First-principles data

When zinc orthosilicate phase II (+3.6% uniaxial strain along [001], other dimensions held) is calculated with DFT-PBE, the strain energy per atom is 7.615 meV per atom and the σ$_{uniaxial}$ (tensile > 0) is 5.548 GPa.
When HfZr3O8 (space group Pmm2) (-1% uniaxial strain along [010]) is calculated with PET-MAD-S 1.6 (machine-learned potential), the strain energy per atom is 0.994 meV per atom and the σ$_{uniaxial}$ (tensile > 0) is -2.731 GPa.